Calculated properties

We ran DD-PBE0 on HSE06 geometries on N on O's site next to interstitial F in bixbyite In2O3 (Ia-3) (charge -1, spin 1/2, about C1 symmetry, nucleus: In with 1 N at 2.13 Å and 5 O at 2.18 to 2.23 Å, 2.13 Å from the atom with the most spin) (remark: a lower, rearranged state exists; the isotropic part lacks core polarization) and found that its A_iso(¹¹⁵In) is -200 MHz and its anisotropic ¹¹⁵In hyperfine interaction constant b (A∥ = a + 2b) is -1.83 MHz.

We ran DFT-HSE06 on osmium incorporated on the gallium sublattice in ZnGaInO4 (P2/m) (Ga and Zn ordered in rows, charge +3, spin 1, about Cs symmetry, nucleus: In with 6 O at 2.14 to 2.39 Å, 3.72 Å from the atom with the most spin) (remark: the isotropic part lacks core polarization) and found that its A_iso(¹¹⁵In) is -6.36 MHz and its anisotropic ¹¹⁵In hyperfine interaction constant b (A∥ = a + 2b) is 1.78 MHz.

We ran r2SCAN on HSE06 geometries on a substitutional indium dopant paired with a substitutional indium dopant in c-Si (charge -1, spin 1/2, about D3d symmetry, nucleus: In with 3 Si at 2.51 Å and 1 In at 2.78 Å, part of the defect and with the most spin, mean of 2 alike) (remark: the isotropic part lacks core polarization; in a test radical the isotropic part was over 25% off the all-electron value) and found that its A_iso(¹¹⁵In) is 16.0 MHz and its anisotropic ¹¹⁵In hyperfine interaction constant b (A∥ = a + 2b) is 134 MHz.

We ran DFT-HSE06 on a vacant indium site in zinc-blende InP (F-43m) (charge -2, spin 1/2, about C3v symmetry, nucleus: In with 4 P at 2.51 to 2.59 Å, 4.9 Å from the atom with the most spin, mean of 6 alike) (remark: the isotropic part lacks core polarization) and found that its A_iso(¹¹⁵In) is -7.51 MHz and its anisotropic ¹¹⁵In hyperfine interaction constant b (A∥ = a + 2b) is 0.20 MHz.

When In on Hf's site in monoclinic HfO2 (P21/c) (charge 0, spin 1/2, about C1 symmetry, nucleus: In with 7 O at 2.09 to 2.49 Å, part of the defect, 2.49 Å from the atom with the most spin) is calculated with r2SCAN on HSE06 geometries (remark: a lower, rearranged state exists; the isotropic part lacks core polarization), the A_iso(¹¹⁵In) is -122 MHz and the anisotropic ¹¹⁵In hyperfine interaction constant b (A∥ = a + 2b) is 2.36 MHz.